First-principles data

bare α-Al$_{2}$O$_{3}$ (0001) substrate, C atom (bonded to 3 H and B, and to Al of the surface) of intact adsorbed BMe3, at a coverage of 0.73/nm²
functional: HSE06 ΔSCF on r2SCAN+rVV10 geometries
remark: not checked against measurements
core-level C 1s binding-energy shift (relative to C bonded to 3 H and B in gaseous BMe3): -0.18 eV

silanol-terminated SiO$_{2}$ (α-cristobalite, (101) face) with 4.9 single ≡Si–OH sites per nm², C atom (in C6H20HfLaN3O2; bonded to 3 H and N; one of 5 alike) of the adsorbed product of the step La-O-H* + Hf(NMe2)4 → La-O-Hf(NMe2)3* + HNMe2 (earlier: LaCp3 binds at O-H and loses Cp as CpH, then H2O replaces the grafted group's Cp with OH, releasing CpH (twice)), at a coverage of 0.61/nm²
functional: PBEsol ΔSCF on r2SCAN+rVV10 geometries
remark: not checked against measurements; the product may have lower forms
C 1s CLS referenced to C bonded to 3 H and N in free Hf(NMe2)4, average of 8 like atoms: 0.16 eV